{"compound": "VCoNiAl", "space_group": "F4̄3m", "method": "r2SCAN meta-GGA", "unscreened plasma energy of free electrons [eV]": 3.28, "lowest plasmon [eV]": 16.85, "sunlight absorbed by an opaque piece [%]": 50, "daylight through a 10 nm film [%]": 15, "mean interband ε2 from 800 to 2500 nm": 13}